Formula  Case  Theory  Remark  ΔE relative to the polar Pca2_1 film [meV per formula unit]
tetragonal (P42/nmc) HfO2 with Y on 6.25% of the cation sites and compensating vacancies on 1.56% of the O sites  clamped to the polar phase's (001) plane at -3% biaxial strain, in its own lowest orientation, one quasi-random Hf30Y2O63 cell  DFT-r2SCAN  the same calculation in r2SCAN+rVV10 missed its lab check  18.4